First-principles data

| compound | symmetry | method | result |
|---|---|---|---|
| Hf7AsO16 | P1, No. 1 | r2SCAN | bulk modulus 201 GPa |
| calcium nitride fluoride (Ca2NF) | Pnma, No. 62 | revTPSS | volume 15 Å³ per atom |
| Ga4ZnCo2Ge | P2, No. 3 | r²SCAN+rVV10 | volume 15 Å³ per atom |
| (1 1 0) HfZnMgS4 surface | P4_122, No. 91 | r²SCAN+rVV10 | surface energy 0.8 J/m² |